DFT-PBEsol gives Zr<sub>5</sub>N<sub>2</sub> (space group C2/c) a density of 6.83 g/cm³, an energy above competing phases of 19 meV/atom and a states at Fermi level of 0.66 per eV per atom.

DFT-r2SCAN predicts that Ba<sub>2</sub>HfO<sub>4</sub> (space group I4/mmm) has a density of 7.34 g/cm³, an energy above competing phases of -10 meV/atom and a cohesive energy of 6.54 eV/atom.

DFT-r2SCAN gives stannite Cu<sub>2</sub>CdGeTe<sub>4</sub> a density of 5.96 g/cm³, an energy above competing phases of 12 meV/atom and a cohesive energy of 2.96 eV/atom. As measured, it has a density of 6.05 g/cm³ (tetragonal).

DFT-r2SCAN gives Zr<sub>12</sub>CuC<sub>8</sub> (space group R-3m) a density of 6.32 g/cm³, a cohesive energy of 7.10 eV/atom and a states at Fermi level of 0.467 per eV per atom.

DFT-r2SCAN gives Cu<sub>6</sub>TiMoSe<sub>8</sub> (space group P-42m) a density of 5.48 g/cm³, an energy above competing phases of -22 meV/atom and a cohesive energy of 3.91 eV/atom.

DFT-r2SCAN gives Y<sub>2</sub>ReAl<sub>3</sub> (space group P6<sub>3</sub>/mmc) a density of 6.31 g/cm³, an energy above competing phases of -8 meV/atom, a cohesive energy of 4.93 eV/atom and a states at Fermi level of 0.39 per eV per atom.

r2SCAN+U gives rocksalt magnesia a density of 3.60 g/cm³ and an energy above competing phases of -1570 meV/atom. In experiments on it, the density is 3.6 g/cm³ (periclase, cubic).

r2SCAN+rVV10 gives SmTmO<sub>3</sub> (space group Pnma) a density of 8.76 g/cm³ and an energy above competing phases of 22 meV/atom.

DFT-PBEsol predicts that Ba<sub>2</sub>NiScPO<sub>3</sub> (space group P4/nmm) has a density of 5.67 g/cm³, an energy above competing phases of -8 meV/atom and a states at Fermi level of 0.20 per eV per atom.

r2SCAN+rVV10 predicts that Ta3Sn (space group Pm-3n) has a density of 14.96 g/cm³, an energy above competing phases of -9 meV/atom, a cohesive energy of 7.23 eV/atom and a states at Fermi level of 1.22 per eV per atom.

r2SCAN+rVV10 predicts that Ba2W3O10 (space group C2/m) has a density of 8.17 g/cm³, an energy above competing phases of 32 meV/atom, a cohesive energy of 6.59 eV/atom and a states at Fermi level of 0.05 per eV per atom.

DFT-r2SCAN predicts that Ca3PdCu (space group P21/m) has a density of 3.71 g/cm³, an energy above competing phases of 23 meV/atom, a cohesive energy of 3.20 eV/atom and a states at Fermi level of 0.44 per eV per atom.

DFT-r2SCAN gives Cu<sub>2</sub>MgSiS<sub>4</sub> (space group I-42m) a density of 3.44 g/cm³, an energy above competing phases of 3 meV/atom and a cohesive energy of 4.09 eV/atom. As measured, Cu2MgSiS4 (phase not stated) has a density of 3.392 g/cm³ (X-ray density, orthorhombic).

r2SCAN+rVV10 predicts that Er<sub>2</sub>TeSe<sub>2</sub> (space group Immm) has a density of 6.74 g/cm³ and an energy above competing phases of 17 meV/atom.

DFT-r2SCAN gives Er<sub>2</sub>RuZn<sub>3</sub> (space group R-3m) a density of 9.94 g/cm³, an energy above competing phases of 2 meV/atom and a states at Fermi level of 0.48 per eV per atom.

r2SCAN+rVV10 predicts that NaSbI<sub>4</sub> (space group P2/c) has a density of 4.62 g/cm³, an energy above competing phases of 1 meV/atom and a cohesive energy of 2.36 eV/atom.

DFT-r2SCAN predicts that KSbClF<sub>3</sub> (space group Pbca) has a density of 3.54 g/cm³, an energy above competing phases of -9 meV/atom and a cohesive energy of 3.67 eV/atom. In the lab, it shows a density of 3.5 g/cm³ (measured density).

DFT-r2SCAN predicts that scandium(III) oxide (Sc<sub>2</sub>O<sub>3</sub>) (space group R-3) has a density of 3.84 g/cm³ and a cohesive energy of 7.14 eV/atom. As measured, Sc2O3 (Ia-3) has a cohesive energy of 7.07 eV per atom (heats of formation). As measured, Sc2O3 (cubic, Ia-3) has a density of 3.905 g/cm³.

DFT-r2SCAN gives Hf5MnZn4 (space group P4/mmm) a density of 11.63 g/cm³, an energy above competing phases of 19 meV/atom, a cohesive energy of 4.31 eV/atom and a states at Fermi level of 0.32 per eV per atom.

DFT-PBEsol predicts that La<sub>3</sub>Ga<sub>5</sub>SnO<sub>14</sub> (space group P321) has a density of 6.06 g/cm³.

DFT-r2SCAN predicts that Ho<sub>3</sub>Er<sub>3</sub>MnBi<sub>2</sub> (space group P-62m) has a density of 9.69 g/cm³ and a states at Fermi level of 0.37 per eV per atom.

DFT-r2SCAN gives Ca11Cd(O2)6F12 (space group P1) a density of 3.45 g/cm³, an energy above competing phases of 37 meV/atom and a cohesive energy of 4.96 eV/atom.

DFT-r2SCAN predicts that orthorhombic Hf3AuN (space group Cmcm) has a density of 14.72 g/cm³, an energy above competing phases of -60 meV/atom, a cohesive energy of 6.58 eV/atom and a states at Fermi level of 0.53 per eV per atom.

r2SCAN+rVV10 gives ScTaRu<sub>2</sub> (space group Fm-3m) a density of 11.31 g/cm³, an energy above competing phases of -59 meV/atom, a cohesive energy of 7.16 eV/atom and a states at Fermi level of 0.10 per eV per atom.